Calculated properties

formula & system & theory & remark & result \\
\hline
unsupported (100) nanosheet comprising 8 cationic layers of t-HfO2 (P42/nmc) & indices based on a 3.6 × 3.6 × 5.2 Å unit cell, 1×2 in-plane supercell, no adsorbates & one-shot HSE06 on r2SCAN+rVV10 orbitals and geometries & not checked against measurements; it may have no barrier to the lower form; only metastable; the k-mesh can miss a band edge & ionisation energy on the higher-vacuum-level side 6.94 eV; ionisation energy on the lower-vacuum-level side 6.47 eV; electron affinity of the surface with the higher vacuum level 2.00 eV; electron affinity χ at the face with the lower vacuum level 1.53 eV; calculated Eg (counting any surface states) 4.94 eV \\
substrate-free ZrO2 film 6 cation layers thick, cut parallel to the (100) plane of the monoclinic P21/c crystal & each surface carrying 2 added H2O per 28 Å² & one-shot HSE06 on r2SCAN+rVV10 orbitals and geometries & not checked against measurements; sensitive to the arrangement of H; the k-mesh can miss a band edge & ionisation potential averaged over the two faces 7.55 eV; E_vac − E_CBM averaged over both faces 2.08 eV; calculated Eg (counting any surface states) 5.47 eV \\
unsupported (011) nanosheet comprising 8 cationic layers of orthorhombic Pca21-Hf0.5Zr0.5O2 & polarization axis c, Hf/Zr/Hf/Zr plane sequence, bare slab, positive and negative faces refer to the as-cut polarization & HSE06 on r2SCAN+rVV10 geometries & not checked against measurements; the film left that phase as it relaxed, and what it became depends on the search; the k-mesh can miss a band edge & ionisation energy of the positively polarised face 6.87 eV; ionization potential of the negatively polarized surface 6.87 eV; Eea (positively polarised face) 1.62 eV; depth of the conduction band minimum below the vacuum level of the negative polar face 1.61 eV; calculated Eg (counting any surface states) 5.25 eV \\